Relaxed structures from a DFT study of these cases:
- a 2-atom Pt cluster on β-Si3N4(10-10) with 4.5 NH2 and 4.5 NH per nm²
- a single Pt adatom on β-Si3N4(10-10) with 4.5 NH2 and 4.5 NH per nm²
- a 3-atom Pt cluster on β-Si3N4(10-10) with 4.5 NH2 and 4.5 NH per nm²
- a 4-atom Pt cluster on β-Si3N4(10-10) with 4.5 NH2 and 4.5 NH per nm²
- a 5-atom Pt cluster on β-Si3N4(10-10) with 4.5 NH2 and 4.5 NH per nm²
- a 6-atom Pt cluster on β-Si3N4(10-10) with 4.5 NH2 and 4.5 NH per nm²

They can include metastable forms and reference structures, such as a clean host or a free molecule. Learned potentials proposed many of the starting structures, and made any amorphous part.

A slab (H30N54Pt3Si36), relaxed in r2SCAN+rVV10 with the first 48 atoms held:
123
Lattice="11.5584 0 0 -1.5723 11.451 0 0 0 27.6" pbc="T T F"
H 10.956 0.417 2
H 8.768 2.326 2
H 6.58 4.234 2
H 4.391 6.142 2
H 2.203 8.051 2
H 0.014 9.96 2
H 4.838 0.961 3.159
H 2.649 2.87 3.159
H 0.461 4.778 3.159
H 9.831 6.686 3.159
H 7.642 8.595 3.159
H 5.454 10.504 3.159
Si 10.872 0.317 3.477
Si 8.683 2.225 3.477
Si 6.495 4.134 3.477
Si 4.306 6.042 3.477
Si 2.118 7.951 3.477
Si -0.071 9.859 3.477
N 5.232 0.477 3.956
N 9.247 0.663 3.975
N 3.044 2.386 3.956
N 7.058 2.571 3.975
N 0.855 4.294 3.956
N 4.87 4.48 3.975
N 10.225 6.203 3.956
N 2.681 6.388 3.975
N 8.037 8.111 3.956
N 0.493 8.297 3.975
N 5.848 10.02 3.956
N 9.863 10.205 3.975
N 0.355 1.511 4.179
N 9.725 3.42 4.179
N 7.536 5.328 4.179
N 5.348 7.237 4.179
N 3.159 9.145 4.179
N 0.971 11.054 4.179
Si 1.998 1.186 4.629
Si -0.19 3.095 4.629
Si 9.18 5.004 4.629
Si 6.991 6.912 4.629
Si 4.803 8.82 4.629
Si 2.614 10.729 4.629
Si 6.138 1.516 4.997
Si 3.95 3.425 4.997
Si 1.761 5.333 4.997
Si -0.427 7.242 4.997
Si 8.943 9.15 4.997
Si 6.754 11.059 4.997
N 5.06 2.505 5.948
N 10.058 8.225 5.948
N 7.262 0.6 5.956
N 2.879 4.428 5.967
N 0.699 6.327 5.964
N 7.875 10.149 5.958
N 7.108 6.99 6.34
N 4.902 8.905 6.336
N 2.709 10.829 6.341
N 2.108 1.28 6.356
N -0.08 3.184 6.358
N 9.299 5.102 6.357
Si 3.224 0.358 7.307
Si 1.044 2.269 7.306
Si 10.415 4.181 7.309
Si 8.221 6.078 7.309
Si 6.031 7.976 7.267
Si 3.828 9.898 7.268
Si 7.322 0.692 7.693
Si 5.17 2.62 7.678
Si 2.996 4.549 7.709
Si 0.821 6.451 7.703
Si 10.167 8.34 7.677
Si 7.968 10.208 7.696
N 6.807 2.279 8.143
N 4.63 4.186 8.182
N 0.238 8.021 8.167
N 9.613 9.913 8.156
N 8.957 0.328 8.267
N 0.121 1.21 8.347
N 4.123 1.419 8.309
N 1.949 3.327 8.303
N -0.219 5.229 8.286
N 2.457 6.129 8.26
N 5.121 6.922 8.273
N 9.13 7.135 8.293
N 2.9 8.863 8.278
N 6.937 8.999 8.27
N 4.698 10.951 8.274
N 9.489 3.132 8.361
N 7.317 5.041 8.37
N 0.745 10.779 8.375
Si 10.069 1.583 8.809
Si 7.839 3.466 8.842
Si 5.677 5.394 8.83
Si 3.556 7.372 8.819
Si 1.304 9.199 8.821
Si -0.889 11.086 8.842
H 4.45 0.993 9.166
H 2.194 2.958 9.211
H 8.773 7.282 9.226
H -0.174 5.018 9.272
H 6.636 9.058 9.258
H 4.833 10.639 9.252
N 7.606 3.275 10.532
N 5.474 5.394 10.549
N 3.828 7.675 10.546
N 1.307 8.956 10.536
Pt 6.914 11.229 10.534
N 9.921 1.372 10.559
N -1.036 10.937 10.55
H 7.409 2.354 10.912
H 10.771 1.009 10.99
H 5.651 4.489 10.967
H 6.061 6.077 11.021
H 4.203 6.827 10.978
H 2.939 7.927 10.981
H 0.4 8.827 10.961
H 9.784 10.382 10.962
H 9.545 2.162 11.068
Pt 5.232 9.289 11.115
H 1.839 9.632 11.075
H 7.971 3.913 11.222
H -0.255 11.073 11.17
Pt 6.406 10.619 12.815

A slab (H30N54Pt3Si36), relaxed in PBEsol with the first 48 atoms held:
123
Lattice="11.5584 0 0 -1.5723 11.451 0 0 0 27.6" pbc="T T F"
H 10.956 0.417 2
H 8.768 2.326 2
H 6.58 4.234 2
H 4.391 6.142 2
H 2.203 8.051 2
H 0.014 9.96 2
H 4.838 0.961 3.159
H 2.649 2.87 3.159
H 0.461 4.778 3.159
H 9.831 6.686 3.159
H 7.642 8.595 3.159
H 5.454 10.504 3.159
Si 10.872 0.317 3.477
Si 8.683 2.225 3.477
Si 6.495 4.134 3.477
Si 4.306 6.042 3.477
Si 2.118 7.951 3.477
Si -0.071 9.859 3.477
N 5.232 0.477 3.956
N 9.247 0.663 3.975
N 3.044 2.386 3.956
N 7.058 2.571 3.975
N 0.855 4.294 3.956
N 4.87 4.48 3.975
N 10.225 6.203 3.956
N 2.681 6.388 3.975
N 8.037 8.111 3.956
N 0.493 8.297 3.975
N 5.848 10.02 3.956
N 9.863 10.205 3.975
N 0.355 1.511 4.179
N 9.725 3.42 4.179
N 7.536 5.328 4.179
N 5.348 7.237 4.179
N 3.159 9.145 4.179
N 0.971 11.054 4.179
Si 1.998 1.186 4.629
Si -0.19 3.095 4.629
Si 9.18 5.004 4.629
Si 6.991 6.912 4.629
Si 4.803 8.82 4.629
Si 2.614 10.729 4.629
Si 6.138 1.516 4.997
Si 3.95 3.425 4.997
Si 1.761 5.333 4.997
Si -0.427 7.242 4.997
Si 8.943 9.15 4.997
Si 6.754 11.059 4.997
N 5.069 2.513 5.945
N 2.874 4.407 5.948
N 0.694 6.318 5.948
N 7.865 10.148 5.945
N 7.26 0.612 5.952
N 10.052 8.228 5.956
N 2.124 1.28 6.37
N -0.074 3.19 6.367
N 9.286 5.084 6.364
N 7.119 7.001 6.37
N 4.953 8.923 6.363
N 2.743 10.832 6.366
Si 3.243 0.365 7.337
Si 1.057 2.278 7.32
Si 10.444 4.211 7.335
Si 8.259 6.102 7.334
Si 6.068 8.005 7.322
Si 3.877 9.92 7.307
Si 7.382 0.748 7.682
Si 5.194 2.634 7.671
Si 3.01 4.545 7.669
Si 0.83 6.49 7.682
Si 10.223 8.381 7.696
Si 7.993 10.293 7.665
N 4.652 4.216 8.131
N 2.482 6.12 8.149
N 0.339 8.109 8.074
N 9.627 9.973 8.111
N 9.021 0.422 8.16
N 6.831 2.325 8.165
N 4.205 1.395 8.335
N 1.995 3.325 8.294
N -0.212 5.286 8.305
N 9.145 7.191 8.333
N 2.988 8.863 8.339
N 0.171 1.258 8.426
N 9.539 3.176 8.421
N 7.349 5.08 8.433
N 5.174 6.975 8.424
N 6.95 9.088 8.352
N 0.76 10.789 8.412
N 4.801 10.96 8.355
Si 3.515 7.314 8.802
Si -0.864 11.107 8.83
Si 10.089 1.592 8.87
Si 7.9 3.492 8.875
Si 5.696 5.382 8.852
H 5.399 10.353 8.939
H 4.699 0.848 9.048
Si 1.383 9.245 8.985
H 7.461 8.55 9.062
H 1.95 3.187 9.3
H -0.402 5.401 9.334
H 9.42 6.881 9.282
N 10.043 1.328 10.601
N 7.837 3.198 10.592
N 5.371 5.176 10.557
N 3.309 7.219 10.606
N 2.185 9.859 10.612
H 3.202 9.982 10.567
N -1.069 10.874 10.601
H 5.033 4.255 10.834
H 9.095 1.54 10.946
H 3.524 6.258 10.913
H 9.56 11.309 10.855
H 6.902 3.175 10.998
Pt 1.389 7.972 10.966
Pt -0.918 8.839 10.962
H 10.664 1.987 11.084
H 8.42 3.829 11.149
H 4.005 7.804 11.09
H 6.033 5.54 11.243
H -0.38 11.394 11.156
H 1.761 10.527 11.256
Pt -0.489 6.411 11.39

A slab (H30N54Pt3Si36), relaxed in rev-vdW-DF2 with the first 48 atoms held:
123
Lattice="11.5584 0 0 -1.5723 11.451 0 0 0 27.6" pbc="T T F"
H 10.956 0.417 2
H 8.768 2.326 2
H 6.58 4.234 2
H 4.391 6.142 2
H 2.203 8.051 2
H 0.014 9.96 2
H 4.838 0.961 3.159
H 2.649 2.87 3.159
H 0.461 4.778 3.159
H 9.831 6.686 3.159
H 7.642 8.595 3.159
H 5.454 10.504 3.159
Si 10.872 0.317 3.477
Si 8.683 2.225 3.477
Si 6.495 4.134 3.477
Si 4.306 6.042 3.477
Si 2.118 7.951 3.477
Si -0.071 9.859 3.477
N 5.232 0.477 3.956
N 9.247 0.663 3.975
N 3.044 2.386 3.956
N 7.058 2.571 3.975
N 0.855 4.294 3.956
N 4.87 4.48 3.975
N 10.225 6.203 3.956
N 2.681 6.388 3.975
N 8.037 8.111 3.956
N 0.493 8.297 3.975
N 5.848 10.02 3.956
N 9.863 10.205 3.975
N 0.355 1.511 4.179
N 9.725 3.42 4.179
N 7.536 5.328 4.179
N 5.348 7.237 4.179
N 3.159 9.145 4.179
N 0.971 11.054 4.179
Si 1.998 1.186 4.629
Si -0.19 3.095 4.629
Si 9.18 5.004 4.629
Si 6.991 6.912 4.629
Si 4.803 8.82 4.629
Si 2.614 10.729 4.629
Si 6.138 1.516 4.997
Si 3.95 3.425 4.997
Si 1.761 5.333 4.997
Si -0.427 7.242 4.997
Si 8.943 9.15 4.997
Si 6.754 11.059 4.997
N 5.064 2.507 5.95
N 7.257 0.61 5.957
N 2.873 4.405 5.952
N 0.694 6.32 5.953
N 10.054 8.229 5.957
N 7.863 10.145 5.951
N 2.119 1.28 6.376
N -0.083 3.182 6.371
N 9.283 5.082 6.367
N 7.114 6.999 6.373
N 4.949 8.919 6.367
N 2.74 10.829 6.37
Si 3.241 0.364 7.344
Si 1.056 2.282 7.332
Si 10.441 4.21 7.34
Si 8.258 6.105 7.339
Si 6.069 8.006 7.332
Si 3.88 9.923 7.316
Si 7.39 0.756 7.689
Si 5.202 2.643 7.676
Si 3.012 4.55 7.677
Si 0.832 6.495 7.69
Si 10.227 8.387 7.698
Si 8.001 10.298 7.676
N 4.66 4.227 8.134
N 0.343 8.116 8.092
N 9.639 9.982 8.118
N 9.03 0.431 8.169
N 6.84 2.337 8.169
N 2.485 6.128 8.16
N 4.192 1.414 8.329
N 1.986 3.341 8.305
N -0.209 5.286 8.308
N 9.158 7.189 8.327
N 9.544 3.187 8.447
N 3.002 8.869 8.366
N 6.956 9.092 8.352
N 0.764 10.795 8.437
N 4.795 10.978 8.353
N 0.176 1.269 8.457
N 7.355 5.091 8.454
N 5.181 6.984 8.451
Si 3.522 7.315 8.825
Si 10.09 1.601 8.897
Si 7.903 3.503 8.897
Si 5.701 5.388 8.874
Si -0.862 11.115 8.852
Si 1.4 9.25 8.998
H 5.318 10.417 9.033
H 7.386 8.606 9.143
H 4.566 0.95 9.158
H 1.85 3.284 9.312
H -0.394 5.357 9.33
H 9.378 6.9 9.291
N 10.032 1.328 10.627
N 7.819 3.204 10.613
N 5.371 5.176 10.577
N 3.283 7.214 10.627
N 2.16 9.884 10.641
N -1.069 10.855 10.629
H 3.179 9.987 10.658
H 5.025 4.262 10.863
H 3.447 6.25 10.941
H 9.572 11.288 10.889
H 9.083 1.497 10.98
H 6.885 3.159 11.014
Pt 1.337 7.98 11.006
H 10.638 1.982 11.134
H 3.978 7.773 11.137
Pt -0.996 8.803 11.085
H 8.395 3.822 11.189
H -0.377 11.365 11.191
H 6.023 5.545 11.268
H 1.719 10.563 11.262
Pt -0.502 6.362 11.512

A slab (H30N54Pt3Si36), relaxed in PBEsol with the first 48 atoms held:
123
Lattice="11.5584 0 0 -1.5723 11.451 0 0 0 27.6" pbc="T T F"
H 10.956 0.417 2
H 8.768 2.326 2
H 6.58 4.234 2
H 4.391 6.142 2
H 2.203 8.051 2
H 0.014 9.96 2
H 4.838 0.961 3.159
H 2.649 2.87 3.159
H 0.461 4.778 3.159
H 9.831 6.686 3.159
H 7.642 8.595 3.159
H 5.454 10.504 3.159
Si 10.872 0.317 3.477
Si 8.683 2.225 3.477
Si 6.495 4.134 3.477
Si 4.306 6.042 3.477
Si 2.118 7.951 3.477
Si -0.071 9.859 3.477
N 5.232 0.477 3.956
N 9.247 0.663 3.975
N 3.044 2.386 3.956
N 7.058 2.571 3.975
N 0.855 4.294 3.956
N 4.87 4.48 3.975
N 10.225 6.203 3.956
N 2.681 6.388 3.975
N 8.037 8.111 3.956
N 0.493 8.297 3.975
N 5.848 10.02 3.956
N 9.863 10.205 3.975
N 0.355 1.511 4.179
N 9.725 3.42 4.179
N 7.536 5.328 4.179
N 5.348 7.237 4.179
N 3.159 9.145 4.179
N 0.971 11.054 4.179
Si 1.998 1.186 4.629
Si -0.19 3.095 4.629
Si 9.18 5.004 4.629
Si 6.991 6.912 4.629
Si 4.803 8.82 4.629
Si 2.614 10.729 4.629
Si 6.138 1.516 4.997
Si 3.95 3.425 4.997
Si 1.761 5.333 4.997
Si -0.427 7.242 4.997
Si 8.943 9.15 4.997
Si 6.754 11.059 4.997
N 7.253 0.603 5.955
N 5.072 2.526 5.973
N 2.889 4.425 5.972
N 0.688 6.316 5.954
N 10.064 8.242 5.966
N 7.881 10.146 5.967
N 9.309 5.085 6.343
N 7.1 7.002 6.339
N 4.904 8.928 6.345
N 2.113 1.273 6.365
N -0.065 3.191 6.362
N 2.729 10.825 6.362
Si 3.245 0.37 7.321
Si 1.057 2.28 7.32
Si 10.422 4.176 7.319
Si 8.233 6.075 7.275
Si 6.027 7.998 7.276
Si 3.846 9.909 7.319
Si 7.363 0.717 7.689
Si 5.19 2.651 7.72
Si 3.018 4.553 7.718
Si 0.81 6.441 7.686
Si 10.16 8.296 7.711
Si 7.938 10.236 7.711
N 9.001 0.379 8.163
N 6.825 2.284 8.201
N 2.439 6.125 8.192
N 0.253 8.017 8.153
N 4.152 1.42 8.336
N 1.988 3.318 8.311
N 4.654 4.229 8.279
N 7.32 5.014 8.279
N -0.222 5.229 8.302
N 5.096 6.959 8.281
N 9.127 7.092 8.296
N 6.876 9.053 8.307
N 9.575 9.869 8.299
N 4.74 10.969 8.341
N 0.129 1.23 8.381
N 9.522 3.144 8.4
N 2.941 8.883 8.399
N 0.754 10.764 8.382
Si 5.76 5.476 8.834
Si -0.862 11.13 8.83
Si 10.038 1.564 8.87
Si 7.875 3.493 8.854
Si 3.51 7.304 8.854
Si 1.304 9.177 8.869
H 5.162 10.468 9.128
H 4.538 0.947 9.156
H 2.154 3.004 9.266
H -0.455 5.258 9.292
H 8.802 7.16 9.297
H 7.056 8.692 9.285
Pt 9.126 9.33 10.504
N 9.822 1.364 10.57
N 7.662 3.508 10.58
N 6.045 5.801 10.564
N 3.561 7.092 10.579
N 1.141 8.913 10.566
N -1.046 10.923 10.584
H 0.254 8.559 10.94
H 0.079 0.272 11.05
H 9.55 0.452 10.951
H 7.82 2.591 11.005
H 8.27 4.192 11.048
H 6.421 4.929 10.988
H 5.13 6.059 10.985
H 2.631 7.146 11.004
H 4.164 7.783 11.042
Pt 7.434 7.384 11.085
H -0.195 10.609 11.065
H 10.113 2.039 11.272
H 1.752 9.319 11.27
Pt 8.614 8.71 12.784

A slab (H30N54Pt3Si36), relaxed in rev-vdW-DF2 with the first 48 atoms held:
123
Lattice="11.5584 0 0 -1.5723 11.451 0 0 0 27.6" pbc="T T F"
H 10.956 0.417 2
H 8.768 2.326 2
H 6.58 4.234 2
H 4.391 6.142 2
H 2.203 8.051 2
H 0.014 9.96 2
H 4.838 0.961 3.159
H 2.649 2.87 3.159
H 0.461 4.778 3.159
H 9.831 6.686 3.159
H 7.642 8.595 3.159
H 5.454 10.504 3.159
Si 10.872 0.317 3.477
Si 8.683 2.225 3.477
Si 6.495 4.134 3.477
Si 4.306 6.042 3.477
Si 2.118 7.951 3.477
Si -0.071 9.859 3.477
N 5.232 0.477 3.956
N 9.247 0.663 3.975
N 3.044 2.386 3.956
N 7.058 2.571 3.975
N 0.855 4.294 3.956
N 4.87 4.48 3.975
N 10.225 6.203 3.956
N 2.681 6.388 3.975
N 8.037 8.111 3.956
N 0.493 8.297 3.975
N 5.848 10.02 3.956
N 9.863 10.205 3.975
N 0.355 1.511 4.179
N 9.725 3.42 4.179
N 7.536 5.328 4.179
N 5.348 7.237 4.179
N 3.159 9.145 4.179
N 0.971 11.054 4.179
Si 1.998 1.186 4.629
Si -0.19 3.095 4.629
Si 9.18 5.004 4.629
Si 6.991 6.912 4.629
Si 4.803 8.82 4.629
Si 2.614 10.729 4.629
Si 6.138 1.516 4.997
Si 3.95 3.425 4.997
Si 1.761 5.333 4.997
Si -0.427 7.242 4.997
Si 8.943 9.15 4.997
Si 6.754 11.059 4.997
N 7.25 0.598 5.959
N 5.069 2.521 5.977
N 2.888 4.421 5.975
N 0.688 6.316 5.957
N 10.064 8.242 5.968
N 7.882 10.146 5.968
N 9.299 5.083 6.349
N 7.093 6.997 6.345
N 2.108 1.275 6.369
N -0.072 3.192 6.366
N 4.898 8.922 6.35
N 2.724 10.823 6.366
Si 3.242 0.37 7.328
Si 1.054 2.283 7.327
Si 10.419 4.18 7.328
Si 8.229 6.077 7.288
Si 6.025 7.999 7.288
Si 3.846 9.909 7.329
Si 7.372 0.724 7.695
Si 5.198 2.656 7.726
Si 3.022 4.559 7.723
Si 0.812 6.448 7.693
Si 10.167 8.313 7.714
Si 7.951 10.247 7.713
N 9.013 0.39 8.166
N 6.836 2.295 8.201
N 2.445 6.134 8.192
N 0.26 8.028 8.159
N 4.149 1.432 8.328
N 1.978 3.334 8.313
N 4.66 4.237 8.284
N 7.329 5.032 8.323
N -0.225 5.239 8.315
N 5.105 6.973 8.323
N 9.133 7.104 8.298
N 6.896 9.054 8.303
N 9.587 9.884 8.305
N 4.749 10.974 8.335
N 0.136 1.244 8.408
N 9.527 3.157 8.425
N 2.948 8.894 8.428
N 0.76 10.776 8.41
Si 10.041 1.574 8.89
Si 7.879 3.499 8.879
Si 5.758 5.479 8.868
Si 3.509 7.309 8.877
Si 1.308 9.186 8.891
Si -0.858 11.141 8.858
H 5.057 10.555 9.214
H 4.371 1.077 9.257
H 2.007 3.131 9.311
H -0.52 5.325 9.286
H 8.84 7.151 9.299
H 7.027 8.739 9.291
N 9.809 1.366 10.588
N 7.647 3.474 10.604
N 6.014 5.77 10.611
N 3.519 7.067 10.603
N 1.137 8.916 10.587
Pt 9.113 9.322 10.592
N -1.034 10.941 10.621
H 9.544 0.455 10.972
H 7.782 2.549 11.015
H 6.378 4.905 11.038
H 5.104 6.018 11.033
H 2.582 7.073 11.01
H 0.263 8.547 10.969
H 0.109 0.29 11.093
H 8.245 4.137 11.108
H 4.093 7.751 11.109
H -0.183 10.636 11.101
Pt 7.417 7.373 11.195
H 10.102 2.035 11.294
H 1.763 9.292 11.294
Pt 8.612 8.721 12.899

A slab (H30N54Pt4Si36, net moment 2 μB), relaxed in r2SCAN+rVV10 with the first 48 atoms held:
124
Lattice="11.5584 0 0 -1.5723 11.451 0 0 0 27.6" pbc="T T F"
H 10.956 0.417 2
H 8.768 2.326 2
H 6.58 4.234 2
H 4.391 6.142 2
H 2.203 8.051 2
H 0.014 9.96 2
H 4.838 0.961 3.159
H 2.649 2.87 3.159
H 0.461 4.778 3.159
H 9.831 6.686 3.159
H 7.642 8.595 3.159
H 5.454 10.504 3.159
Si 10.872 0.317 3.477
Si 8.683 2.225 3.477
Si 6.495 4.134 3.477
Si 4.306 6.042 3.477
Si 2.118 7.951 3.477
Si -0.071 9.859 3.477
N 5.232 0.477 3.956
N 9.247 0.663 3.975
N 3.044 2.386 3.956
N 7.058 2.571 3.975
N 0.855 4.294 3.956
N 4.87 4.48 3.975
N 10.225 6.203 3.956
N 2.681 6.388 3.975
N 8.037 8.111 3.956
N 0.493 8.297 3.975
N 5.848 10.02 3.956
N 9.863 10.205 3.975
N 0.355 1.511 4.179
N 9.725 3.42 4.179
N 7.536 5.328 4.179
N 5.348 7.237 4.179
N 3.159 9.145 4.179
N 0.971 11.054 4.179
Si 1.998 1.186 4.629
Si -0.19 3.095 4.629
Si 9.18 5.004 4.629
Si 6.991 6.912 4.629
Si 4.803 8.82 4.629
Si 2.614 10.729 4.629
Si 6.138 1.516 4.997
Si 3.95 3.425 4.997
Si 1.761 5.333 4.997
Si -0.427 7.242 4.997
Si 8.943 9.15 4.997
Si 6.754 11.059 4.997
N 7.257 0.593 5.948
N 5.069 2.495 5.942
N 0.679 6.324 5.945
N 7.874 10.149 5.95
N 2.878 4.414 5.951
N 10.056 8.24 5.951
N 2.123 1.28 6.341
N -0.081 3.205 6.342
N 9.298 5.1 6.36
N 7.101 6.997 6.365
N 4.919 8.915 6.366
N 2.731 10.831 6.357
Si 3.252 0.388 7.311
Si 1.061 2.289 7.269
Si 10.437 4.199 7.311
Si 8.231 6.085 7.312
Si 6.045 8.004 7.318
Si 3.849 9.914 7.311
Si 7.377 0.725 7.672
Si 5.185 2.627 7.668
Si 2.998 4.538 7.694
Si 0.81 6.447 7.669
Si 10.174 8.355 7.678
Si 7.993 10.272 7.676
N 6.832 2.3 8.14
N 4.672 4.222 8.096
N 2.46 6.154 8.098
N 0.252 8.028 8.15
N 9.011 0.395 8.169
N 0.101 1.194 8.206
N 9.624 9.927 8.186
N 4.147 1.44 8.308
N 1.95 3.334 8.267
N -0.228 5.253 8.319
N 9.136 7.147 8.323
N 6.975 9.05 8.305
N 4.777 10.966 8.278
N 9.515 3.163 8.37
N 7.338 5.055 8.394
N 5.149 6.978 8.411
N 2.946 8.893 8.396
N 0.765 10.786 8.361
Si 10.092 1.598 8.772
Si 7.876 3.474 8.833
Si 5.687 5.389 8.817
Si 3.501 7.303 8.821
Si 1.302 9.21 8.832
Si -0.861 11.149 8.773
H 9.557 6.649 9.099
H 7.345 8.591 9.127
H 0.052 4.885 9.238
H 3.791 1.615 9.255
H 1.879 3.206 9.284
H 4.635 10.912 9.275
N 10.138 1.526 10.55
N 7.696 3.26 10.538
N 1.149 8.982 10.538
N 5.521 5.267 10.577
N 3.405 7.12 10.579
N -0.915 11.19 10.552
H 9.538 2.251 10.93
H 7.132 2.523 10.932
H 6.014 4.453 10.931
H 2.532 7.509 10.928
H 0.406 8.431 10.938
H -0.083 10.755 10.933
H 9.805 0.657 10.955
Pt 3.407 4.994 11.007
H 9.857 10.715 10.983
Pt 0.673 1.871 11.096
H 5.896 6.07 11.073
H 4.155 7.595 11.074
H 8.145 3.832 11.237
H 1.634 9.54 11.225
Pt 3.012 2.598 11.615
Pt 1.081 4.288 11.607

A slab (H30N54Pt4Si36), relaxed in r2SCAN+rVV10 with the first 48 atoms held:
124
Lattice="11.5584 0 0 -1.5723 11.451 0 0 0 27.6" pbc="T T F"
H 10.956 0.417 2
H 8.768 2.326 2
H 6.58 4.234 2
H 4.391 6.142 2
H 2.203 8.051 2
H 0.014 9.96 2
H 4.838 0.961 3.159
H 2.649 2.87 3.159
H 0.461 4.778 3.159
H 9.831 6.686 3.159
H 7.642 8.595 3.159
H 5.454 10.504 3.159
Si 10.872 0.317 3.477
Si 8.683 2.225 3.477
Si 6.495 4.134 3.477
Si 4.306 6.042 3.477
Si 2.118 7.951 3.477
Si -0.071 9.859 3.477
N 5.232 0.477 3.956
N 9.247 0.663 3.975
N 3.044 2.386 3.956
N 7.058 2.571 3.975
N 0.855 4.294 3.956
N 4.87 4.48 3.975
N 10.225 6.203 3.956
N 2.681 6.388 3.975
N 8.037 8.111 3.956
N 0.493 8.297 3.975
N 5.848 10.02 3.956
N 9.863 10.205 3.975
N 0.355 1.511 4.179
N 9.725 3.42 4.179
N 7.536 5.328 4.179
N 5.348 7.237 4.179
N 3.159 9.145 4.179
N 0.971 11.054 4.179
Si 1.998 1.186 4.629
Si -0.19 3.095 4.629
Si 9.18 5.004 4.629
Si 6.991 6.912 4.629
Si 4.803 8.82 4.629
Si 2.614 10.729 4.629
Si 6.138 1.516 4.997
Si 3.95 3.425 4.997
Si 1.761 5.333 4.997
Si -0.427 7.242 4.997
Si 8.943 9.15 4.997
Si 6.754 11.059 4.997
N 7.264 0.61 5.938
N 5.062 2.501 5.943
N 2.873 4.411 5.945
N 7.865 10.134 5.941
N 0.689 6.329 5.951
N 10.061 8.235 5.95
N 2.108 1.268 6.362
N -0.074 3.183 6.358
N 9.293 5.098 6.357
N 7.107 7.006 6.355
N 4.913 8.909 6.361
N 2.711 10.815 6.36
Si 3.233 0.367 7.327
Si 1.049 2.269 7.312
Si 10.415 4.18 7.308
Si 8.224 6.087 7.312
Si 6.03 7.973 7.307
Si 3.817 9.886 7.294
Si 7.398 0.765 7.661
Si 5.199 2.626 7.672
Si 3.008 4.538 7.672
Si 0.824 6.454 7.682
Si 10.19 8.357 7.678
Si 8.011 10.274 7.655
N 9.04 0.405 8.111
N 6.846 2.324 8.133
N 4.647 4.2 8.131
N 2.464 6.112 8.143
N 9.63 9.938 8.142
N 0.266 8.035 8.177
N 4.201 1.386 8.295
N 1.969 3.325 8.298
N -0.233 5.249 8.293
N 9.127 7.166 8.293
N 6.928 9.087 8.283
N 4.86 10.896 8.293
N 0.143 1.24 8.387
N 9.5 3.144 8.355
N 7.313 5.077 8.382
N 5.132 6.97 8.388
N 2.925 8.863 8.355
N 0.746 10.796 8.401
H 5.607 10.195 8.512
Si 10.065 1.591 8.816
Si 7.872 3.518 8.875
Si 5.666 5.394 8.854
Si 3.488 7.308 8.876
Si 1.322 9.236 8.863
Si -0.888 11.114 8.854
H 4.444 1.03 9.229
H 2.221 2.959 9.207
H -0.014 4.901 9.217
H 9.326 6.828 9.223
H 7.075 8.814 9.247
Pt 4.633 11.193 10.386
N 5.357 5.262 10.54
N 9.959 1.548 10.612
N 7.824 3.508 10.577
N 3.215 7.252 10.561
N 1.189 9.125 10.633
N -1.046 10.876 10.553
H 9.781 2.504 10.931
H 1.41 8.168 10.921
H 0.24 9.391 10.901
H 10.838 1.221 11.004
H 5.381 4.343 10.957
H 3.535 6.407 11.012
H 9.629 10.604 10.966
H 7.604 2.65 11.099
H 7.547 4.344 11.061
H 3.509 8.084 11.086
H 5.732 5.953 11.174
H -0.428 11.338 11.209
Pt 8.296 0.542 11.448
Pt 2.651 10.305 11.549
Pt 4.612 11.421 12.798
